Simulation summary

Ni5O6 (nickel oxide) (space group C2/m, no. 12), (131)-oriented surface, terminated by O over Ni5O4, from the bulk band edges by DFT-HSE06 → ionization potential 6.22 eV
CdHgTeSe (space group R3m, no. 160), Hg-site La by r2SCAN+rVV10 with HSE06 band edges → (+1/0) donor level above the valence band 0.40 eV, donor ionization energy (+1/0) 0.00 eV
ordered GeSe0.5S0.5 (space group P21/m, no. 11), Ge-site Ga, Wyck. 2e, frac. coords [0.36, 0.25, 0.88] by DD-RSH-CAM → (+1/0) donor level above the valence band 0.50 eV, donor ionization energy (+1/0) 1.00 eV, acceptor ionization energy (0/-1) 0.52 eV, (0/-1) acceptor level below the conduction band 0.98 eV
YbIr2 (space group Fd-3m), (100) surface, ending in Yb over 2 Ir by DFT-r2SCAN → WF 3.14 eV
Ca2CuZn2P3 (calcium copper zinc phosphide) (space group P63/mmc, no. 194), neutral Cu-site vacancy, Cu-rich growth conditions by DFT-r2SCAN → energy of formation with atoms fixed at their unrelaxed positions 0.51 eV
Th2S3-type Ti2O3 (space group Pnma, no. 62), (101)-oriented surface, terminated by O over O and Ti by r2SCAN+U → Δz of surface O (positive away from the slab center) -0.02 Å
YGaS3 (yttrium gallium sulfide) (space group Ama2, no. 40), neutral S-site vacancy, S-rich growth, Wyckoff site 4b at x = 0.25, y = 0.39, z = 0.71 by r2SCAN+rVV10 → energy of formation with atoms fixed at their unrelaxed positions 3.92 eV, ΔM_tot 0.0 μ_B
SrGaTaO5 (strontium gallium tantalum oxide) (space group C2/c, no. 15), Ga antisite on the Ta site, in the growth limit that most favours this defect by r2SCAN with HSE06 band edges → defect formation energy at the valence band maximum (q = +1) 1.84 eV, defect formation energy at the valence band maximum (q = -1) 4.53 eV, defect formation energy at the valence band maximum (q = -2) 6.35 eV
half-Heusler SnNiZr (space group F-43m, no. 216), Sn-site B, in the growth limit that most favours this defect by r2SCAN with HSE06 band edges → defect formation enthalpy with the Fermi energy at midgap 3.13 eV
CaCo2F6 (calcium cobalt fluoride) (space group P-31m, no. 162), (10-10)-oriented surface, terminated by half a plane of CaF2 over CoF2 by r2SCAN+U → mean of the two principal surface stresses (tension positive) -0.2 N/m
RhPSe (space group P213, no. 198), neutral Rh-site vacancy, Rh-rich growth conditions by DFT-r2SCAN → defect formation enthalpy ΔHf 4.86 eV
In4GeS4 (space group Pa-3, no. 205), (100)-oriented surface, terminated by S over 2 In by DFT-r2SCAN → Δz of surface S (positive away from the slab center) 0.23 Å